DFT results

NaCd2MnBr8 (P2/m) by r2SCAN+U+rVV10 → formation energy -1.06 eV per atom